Calculated properties

SrY2PdO5 (P4/mbm, no. 127) was studied in r²SCAN (remark: has imaginary modes; without LO-TO splitting), where its maximum zone-center phonon frequency (no LO-TO splitting) equals 746 cm⁻¹.
MnFeV4O12 (C2) was studied in r2SCAN+U (remark: without LO-TO splitting), where its maximum zone-center phonon frequency (no LO-TO splitting) equals 951 cm⁻¹.
Within r2SCAN+rVV10, AgCuHgGeSe4 (I-4, no. 82) (remark: without LO-TO splitting) is found to have a maximum zone-center phonon frequency (no LO-TO splitting) of 265 cm⁻¹.
calcium tartrate (CaH4C4O6) (C2221, no. 20) was studied in r²SCAN (remark: without LO-TO splitting), where its maximum zone-center phonon frequency (no LO-TO splitting) equals 3259 cm⁻¹.
Within r²SCAN, CaP2 (P21/c) (remark: without LO-TO splitting) is found to have a maximum zone-center phonon frequency (no LO-TO splitting) of 439 cm⁻¹.
Within r²SCAN, HoPtSn (P-62m, no. 189) (remark: without LO-TO splitting) is found to have a maximum zone-center phonon frequency (no LO-TO splitting) of 176 cm⁻¹.
Within r²SCAN, Cu2MgSiSe2S2 (C2, no. 5) (remark: without LO-TO splitting) is found to have a maximum zone-center phonon frequency (no LO-TO splitting) of 484 cm⁻¹.
Within r²SCAN, Tl2V8O21 (C2/m) (remark: has imaginary modes; without LO-TO splitting) is found to have a maximum zone-center phonon frequency (no LO-TO splitting) of 1066 cm⁻¹.
Within r2SCAN+U, Ba2NbVO6 (I4/mmm) (remark: without LO-TO splitting) is found to have a maximum zone-center phonon frequency (no LO-TO splitting) of 759 cm⁻¹.
MgV2O4 (I41/a, no. 88) was studied in r2SCAN+U (remark: without LO-TO splitting), where its maximum zone-center phonon frequency (no LO-TO splitting) equals 675 cm⁻¹.
BaIn2As2O7 (R32, no. 155) was studied in r²SCAN (remark: has imaginary modes; without LO-TO splitting), where its maximum zone-center phonon frequency (no LO-TO splitting) equals 867 cm⁻¹.
Within r2SCAN+rVV10, As2Se2S (R3m) (remark: has imaginary modes; without LO-TO splitting) is found to have a maximum zone-center phonon frequency (no LO-TO splitting) of 298 cm⁻¹.